Simulation summary

| compound | symmetry | system | expt. | method | remark | result |
|---|---|---|---|---|---|---|
| Al5PAs2Sb2 | R3m | on the lattice of Ga5PAs2Sb2 | - | DFT (PBEsol) | - | hole effective mass mh* harmonically averaged over directions 0.235 m0 |
| Ru2Co2Cu3Al7 | P4mm | at 12 GPa | - | DFT-LDA | doubtful | largest local magnetic moment (spin contribution) 0.000 μB |
| hcp Ag | P6_3/mmc | biaxially strained by -1.2% in the (10-10) plane | - | SCC-DFTB (tight binding) | without LO-TO splitting | top zone-centre optical mode 105 1/cm |
| In2RuFeO6 | R3 | - | - | MACE-MPA-0 (machine-learned potential) | - | elastic tensor component C44 49.21 GPa |
| VWC2 | Pmm2 | on the lattice of TaWC2 | - | DFT (r2SCAN) | - | average nearest-neighbor distance 2.226 Å; average distance from the V site to its 6 nearest neighbors 2.237 Å |
| NaNbCl6 | - | two-dimensional crystal | - | DFT (PBEsol) | doubtful | hole effective mass mh* harmonically averaged over directions 3.612 m0 |
| WTiSTe3 | P-3m1 | - | - | rev-vdW-DF2 | - | heat of formation -0.52 eV atom⁻¹ |
| Nb3Au | Pm-3n | -2% axial strain in the [111] direction | - | DFT (PBEsol) | doubtful: the average over energy may be far from the value at the Fermi level itself, and can even change the other way | average DOS within approximately ±0.2 eV of the Fermi level 1.361 states/eV per atom |
| BaVSe3 | P63/mmc | spins alternating (0001) planes | - | DFT (PBEsol) | - | calculated density 5.969 g cm⁻³; average nearest-neighbor distance 2.684 Å |
| SiIn | P6_3mc | - | - | DFT (r2SCAN) | doubtful: it includes the strain energy of another functional's geometry | total energy with respect to the I-4m2 structure -0.44 meV/atom |
| AlBP2 | - | sheet | - | DFT (PBEsol) | - | cell length a 3.478 Å; lattice parameter b 6.321 Å; average nearest-neighbor distance 1.963 Å; geometric thickness (center to center of the outermost atoms) 0.000 Å |
| ordered Cr2S1.5Se1.5 | R3 | +1.6% axial strain in the [0001] direction | - | DFT (PBEsol) | - | net magnetization 0.00 Bohr magnetons per atom |
| Cs2PbMgBr6 | P4/mmm | - | - | PET-OMat-S (machine-learned potential) | - | heat of formation -1.57 eV atom⁻¹ |
| ordered In0.75Al0.25Sb | P3m1 | - | - | MACE-MPA-0+D3(BJ) (machine-learned potential) | - | mean atomic volume 33.2 Å3/atom |
| Fe3Co2Mn | P4/mmm | - | - | DFT (PBE) | - | net magnetization 2.05 Bohr magnetons per atom |
| ordered In0.5Ga0.5S | - | two-dimensional crystal, +3% equibiaxial in-plane strain | - | DFT (r2SCAN) | - | total energy per atom referenced to zero strain 14.97 meV/atom; avg. in-plane σ2D (tension > 0) 2.585 N/m |
| NiAgCu2 | R-3m | - | - | PET-OMat-S (machine-learned potential) | - | compression modulus 136 GPa |
| Li2TaAsO6 | R3 | - | - | DFT (PBEsol) | doubtful | hole effective mass mh* harmonically averaged over directions 2.019 m0 |
| B8 BaO | - | biaxially strained by -1% in the (0001) plane | unstrained BaO (NaCl type, Fm-3m): smallest direct gap 3.98 eV (single crystal, 2 K, direct gap at X point) | GW (G0W0 from PBEsol) | - | calculated Eg (direct) 3.759 eV |
| Ti2CuAl | Cmmm | +2.4% axial strain in the [100] direction | - | DFT (r2SCAN) | - | mean atomic volume 15.2 Å3/atom |
| KLaMoO4 | I4mm | - | - | rSCAN | - | average DOS within approximately ±0.2 eV of the Fermi level 0.266 states/eV per atom; spin polarization near the Fermi level 80.07 %; largest local magnetic moment (spin contribution) 1.429 μB |
| Al3AsSb2 | P3m1 | -1.5% axial strain in the [11-20] direction | - | DFT (PBE) | - | mean ε_trans 0.347 % |
| BiGaO3 | R-3c | - | - | HSE06@PBE | - | calculated Eg (direct) 3.702 eV |
| MgSnO3 | C2/m | - | - | DFT (PBEsol) | - | average electron effective mass 0.28 m0 |
| InB7N8 | Amm2 | - | - | DFT-LDA | - | mean atomic volume 9.8 Å3/atom |
| MgLaYO4 | I4mm | - | - | DFT-LDA | - | average electron effective mass 0.55 m0 |
| Cs2AgCrCl6 | P-3m1 | - | - | DFT-LDA | doubtful | average electron effective mass 2.27 m0 |
| TaNb2VC2 | Cm | +3.6% uniaxial strain along [100] | - | DFT (PBEsol) | - | average DOS within approximately ±0.2 eV of the Fermi level 0.435 states/eV per atom |
| PtPdF8 | C2 | - | - | PW91 | doubtful: it includes the strain energy of another functional's geometry | heat of formation -1.24 eV atom⁻¹ |
| CdS | P63mc | on the lattice of CdSe | unstrained CdS (wurtzite, P63mc): bulk modulus 62.7 GPa | DFT (r2SCAN) | - | compression modulus 32 GPa |
| cubic PbTiO3 | Pm-3m | - | - | DFT (PBE) | doubtful | average electron effective mass 0.76 m0 |
| ordered Ge0.125Si0.875 | Pmm2 | 3 GPa | - | PET-OMat-S (machine-learned potential) | - | wavenumber of the lowest-lying optical phonon at the Brillouin zone centre (negative if imaginary) 108.8 1/cm |